First-principles data

| formula | space group | method | result |
|---|---|---|---|
| NdPdCd2 | Cmcm | r2SCAN | optical dielectric constant (real part, 633 nm) 2.7; imaginary part of the dielectric function at 633 nm 24 |
| Pd3AuSn2 | Pmc21 | r2SCAN | plasma frequency 5.35 eV; RMS Fermi velocity 7.94 ×10⁵ m/s; λ × ρ0 14.2 ×10⁻¹⁶ Ω m²; lowest plasma frequency ωp 4.74 eV; ħω_p (max) 6.12 eV; resistivity × MFP along the best axis 11.4 ×10⁻¹⁶ Ω m² |
| Sc4Nb2Sn3N3 | C2/c | r2SCAN | Sc 3d contribution to N(EF) in states per eV per Sc atom 0.42; Nb 4d contribution to N(EF) in states per eV per Nb atom 0.81; Sn 5s contribution to N(EF) in states per eV per Sn atom 0.023; Sn 5p contribution to N(EF) in states per eV per Sn atom 0.22; N 2p contribution to N(EF) in states per eV per N atom 0.074 |
| Sr3PbS4 | Pmmm | r2SCAN+rVV10 | computed spin-orbit-corrected direct band-gap energy 1.87 eV |